DFT results

PET-OMAD-S (machine-learned potential) gives Al3P2Sb (Cm, no. 8) a heat of formation of -0.36 eV per atom.
PET-OMAD-S (machine-learned potential) predicts that Ca2GaSiZn2 (P-6m2, no. 187) has a heat of formation of -0.42 eV per atom.
DFT (PBEsol) gives CuGa2PtSr (I-4m2, no. 119) a heat of formation of -0.54 eV per atom.
DFT (PBEsol) gives K2Na2SSe (P4mm, no. 99) a heat of formation of -0.89 eV per atom.
rev-vdW-DF2 predicts that Hf2S4Se2Zr (Cm, no. 8) has a heat of formation of -1.65 eV per atom.
DFT (PBEsol) gives V2Nb4C3 (P-3m1) a heat of formation of -0.49 eV per atom.
DFT-LDA predicts that V4IBr7 (P3m1) (remark: not the ground state; doubtful: it includes the strain energy of another functional's geometry) has a heat of formation of -1.08 eV per atom.
HSE06 hybrid DFT gives AlS2Sn (I4/mcm, no. 140) a heat of formation of -0.76 eV per atom.
SCAN+rVV10 predicts that GeSi5C2 (Pmm2) has a heat of formation of 0.21 eV per atom.
rVV10 gives AgCuHf2 (P4mm, no. 99) (remark: doubtful: it includes the strain energy of another functional's geometry) a heat of formation of -0.12 eV per atom.
HSE06 hybrid DFT predicts that TaWRu4Rh2 (C2/m) has a heat of formation of -0.30 eV per atom.
DFT (PBEsol) gives AgAlCu2 (P4/mmm, no. 123) a heat of formation of -0.10 eV per atom.